First-principles data

Be2GeSiN4 [I-4]
functional: RPA on RPBE's orbitals, for r²SCAN's lowest face
γ$_{RPA}$: 2.63 J/m^2

V7Sn [I4/mmm], face: (0 0 1)
functional: PBEsol
Wulff-averaged surface energy: 2.34 J/m^2
dominant facet family's share of the equilibrium crystal shape (ECS) area: 31 %
flatness of the equilibrium crystal shape: 1.13
elongation ratio of the Wulff shape: 1
Wadell sphericity of the Wulff polyhedron: 0.96
nanoparticle formation energy (size 5 nm): 0.222 eV atom⁻¹

titanium aluminum carbide (Ti$_4$AlC$_3$) [P6$_3$/mmc], neutral V$_\text{Al}$ defect
functional: r2SCAN
total magnetic moment difference (cell with one vacancy minus perfect cell): 0.00 μ_B

lithium aluminum disulfide(110) [Pna2$_1$]
functional: r²SCAN+rVV10
remark: may be polar
specific surface energy: 0.8 J/m^2